crystal & symmetry & system & method & remark & result \\
\hline
GaInZnO$_{4}$ & R3m & Sn$_{Zn}$, ordered model, q = +2 & DFT-PBEsol & its small supercell probably lowers the symmetry & Sn–O interatomic distance (3 closest O neighbours) 1.99 Å; stretching force constant between tin and each of its 3 nearest oxygen atoms 13.4 eV/Å²; distance between Sn and its 4th closest O neighbour 2.00 Å; Sn–O stretching force constant for the 4th nearest O atom 12.1 eV/Å²; distance between Sn and its 5th closest O neighbour 2.26 Å; Sn–O stretching force constant for the 5th nearest O atom 1.3 eV/Å² \\
alpha-Al$_{2}$O$_{3}$ & - & Sn$_{Al}$, net charge +1 e & DFT-PBEsol & - & Sn–O interatomic distance (3 closest O neighbours) 1.97 Å; stretching force constant between tin and each of its 3 nearest oxygen atoms 14.8 eV/Å²; 4th to 6th shortest Sn–O interatomic distance 2.09 Å; bond-stretching force constant k between Sn and its 4th through 6th closest O atoms 7.1 eV/Å² \\